DFT results

Q: What does DFT-PBEsol give for InAl3P2Sb2 (No. 8)?
A: The hole mass (harmonic mean over directions) is 0.234 m_e, the shear modulus (Hill average) is 30.85 GPa, the Young's modulus (Hill average) is 79.49 GPa, the highest zone-centre vibration of the computed cell is 387.7 cm⁻¹, the Poisson's ratio (Hill average) is 0.288 and the Vickers hardness (empirical estimate) is 4.659 GPa.

Task: estimate the SevenNet-0 (machine-learned potential) result for Ta3Fe3Ni3Al2Ga (No. 44).
Answer: shear modulus (Hill average) 20.07 GPa, Young's modulus (Hill average) 58.25 GPa, highest zone-centre vibration of the computed cell 295.4 cm⁻¹, energy of mixing from TaFeNiAl and TaFeNiGa in the F-43m structure -4.063 meV/atom, Poisson's ratio (Hill average) 0.451 and longitudinal speed of sound in a polycrystal 4.597 km/s